DFT results

## Ti6PtGa (space group Pm-3)
r2SCAN meta-GGA results
lightness in the CIE L*a*b* color space: 82
CIELAB a* (+ red, − green): 4
colour coordinate b*: 9
CIELAB chroma C*: 10

## Ni3Zn2In (space group P4/mmm)
r2SCAN meta-GGA results
lightness in the CIE L*a*b* color space: 75
CIELAB a* (+ red, − green): 4
colour coordinate b*: 19
CIELAB chroma C*: 20